formula	space group	case	theory	remark	result	expt.
HP-Bi2O3	P31c	+0.8% biaxial strain in the (10-10) plane	DFT-PBEsol	-	lowest zone-centre optic mode frequency (negative when imaginary) 41.44 cm-1; average high-frequency dielectric constant 7.630; directionally averaged long-wavelength refractive index 2.762	unstrained Bi2O3 (monoclinic, P21/c): refractive index = 2.45 (at 589 nm, only one index listed)
rhombohedral Mg3In2O6 (magnesium indium oxide)	No. 160	-	DFT-PBEsol	-	lowest zone-centre optic mode frequency (negative when imaginary) 57.57 cm-1; average high-frequency dielectric constant 3.944; directionally averaged long-wavelength refractive index 1.986	-
tetragonal YScIn2N4 (yttrium scandium indium nitride)	No. 123	-	PET-OMat-S (machine-learned potential)	-	lowest zone-centre optic mode frequency (negative when imaginary) -111.3 cm-1	-
Pb3HgSeTe3	Amm2	-	PET-MAD-S 1.6 (machine-learned potential)	-	lowest zone-centre optic mode frequency (negative when imaginary) 24.51 cm-1	-
CuAl2-type FeGe2	-	ε_biax = +1.6% in the (110) plane	SevenNet-0 (machine-learned potential)	-	lowest zone-centre optic mode frequency (negative when imaginary) -53.81 cm-1	-
orthorhombic Hf-Ni compound HfNi5	No. 65	-	PET-OMAD-S (machine-learned potential)	-	lowest zone-centre optic mode frequency (negative when imaginary) 128.0 cm-1	-
rhombohedral Sr2BiSbO6	No. 148	under an applied pressure of 4 GPa	DFT-r2SCAN	-	lowest zone-centre optic mode frequency (negative when imaginary) 66.29 cm-1; average high-frequency dielectric constant 4.566; directionally averaged long-wavelength refractive index 2.137; optical anisotropy Δn (n_e − n_o) -0.084	-
orthorhombic ordered LaGe0.5Si0.5	No. 38	-	DFT-PBEsol	-	lowest zone-centre optic mode frequency (negative when imaginary) 105.7 cm-1; EPC constant λ 0.412; electron MFP at 300 K 3.750 nm	-
TiCu	Pmma	-	DFT-HSE06	doubtful	lowest zone-centre optic mode frequency (negative when imaginary) 61.86 cm-1	-
orthorhombic AsOF	No. 33	ε_[001] = +3%, uniaxial	r²SCAN+D3(BJ)	-	lowest zone-centre optic mode frequency (negative when imaginary) 51.63 cm-1	-
MgIn2Se4	I-42m	+1.6% biaxial strain in the (110) plane, other dimensions held	DFT-r2SCAN	-	lowest zone-centre optic mode frequency (negative when imaginary) 64.87 cm-1	-
orthorhombic Ag-In compound Ag2In	No. 63	ε_biax = -1.5% in the (001) plane	DFT-PBEsol	doubtful: the k-mesh, or the interpolation on it, may be too coarse	lowest zone-centre optic mode frequency (negative when imaginary) 61.42 cm-1	-
orthorhombic InGa3AsBi3	No. 38	ε_biax = +0.5% in the (001) plane	DFT-PBEsol	-	lowest zone-centre optic mode frequency (negative when imaginary) 26.14 cm-1	-
orthorhombic ordered HgSe0.5Te0.5	No. 25	-	DFT-PBEsol	-	lowest zone-centre optic mode frequency (negative when imaginary) 14.84 cm-1; mean phonon thermal conductivity κ_ph at a temperature of 300 K 0.654 W/(m K); Tr(κ_L)/3 at 300 K with zero isotopic mass variance 0.655 W/(m K)	-
tetragonal Ti-Rh compound Ti3Rh5	No. 123	-	DFT-PBEsol	-	lowest zone-centre optic mode frequency (negative when imaginary) 60.64 cm-1	-
Mg2C	Fm-3m	+2.25% biaxial strain in the (110) plane	r²SCAN+D4	-	lowest zone-centre optic mode frequency (negative when imaginary) 353.9 cm-1; average high-frequency dielectric constant 8.000; directionally averaged long-wavelength refractive index 2.828	-
rhombohedral Ti-Ta compound TiTa4	No. 166	ε_biax = -3.6% in the (0001) plane, all other strains zero	DFT-PBEsol	-	lowest zone-centre optic mode frequency (negative when imaginary) 109.9 cm-1	-
triclinic In2AlGaTe6 (indium aluminum gallium telluride)	No. 1	-	DFT-PBEsol	-	lowest zone-centre optic mode frequency (negative when imaginary) 29.40 cm-1	-
Zn2GaPN4	I-4	+1% biaxial strain in the (001) plane	DFT-PBEsol	-	lowest zone-centre optic mode frequency (negative when imaginary) 168.5 cm-1	-
YAlO3	R-3c	+2.4% biaxial strain in the (0001) plane	DFT-r2SCAN	-	lowest zone-centre optic mode frequency (negative when imaginary) 74.44 cm-1	-
KNaAg2Te2	P-3m1	-	DFT-PBEsol	-	lowest zone-centre optic mode frequency (negative when imaginary) 29.57 cm-1	-
monoclinic SnZnSe2 (tin zinc selenide)	No. 8	-	DFT-PBEsol	-	lowest zone-centre optic mode frequency (negative when imaginary) 45.10 cm-1; average high-frequency dielectric constant 10.09; directionally averaged long-wavelength refractive index 3.176	-
tetragonal BeCu2SiTe4	No. 82	-	PET-OMat-S (machine-learned potential)	-	lowest zone-centre optic mode frequency (negative when imaginary) 56.68 cm-1; mean phonon thermal conductivity κ_ph at a temperature of 300 K 8.700 W/(m K); κ_L perpendicular to c at 300 K 8.601 W/(m K); κ_L along the c axis at 300 K 8.899 W/(m K); Tr(κ_L)/3 at 300 K with zero isotopic mass variance 8.941 W/(m K)	-
AlB2-type CrB2	No. 191	sheared by +2.25% between the [1-100] and [11-20] axes	HISS	-	lowest zone-centre optic mode frequency (negative when imaginary) 447.3 cm-1	-